{"formula": "Ru(0001), with a quarter layer of O in hcp hollows (2×2)", "case": "surface Ru atom (bonded to 9 Ru, and to Cl of the adsorbate; 1.2 Å below the adsorbate-free surface's top heavy atom; one of 3 alike) beside intact adsorbed Si2Cl6, coverage 0.99 per nm²", "xc": "PBEsol ΔSCF on r²SCAN+rVV10 geometries", "remark": "its lab check passed, but had no case like this; at best metastable, as a reacted form is lower", "core-level Ru 3d5/2 binding energy (from the Fermi level, calibrated to one measured line) [eV]": 279.74, "core-level Ru 3d5/2 binding-energy shift (relative to the substrate's own line) [eV]": -0.25}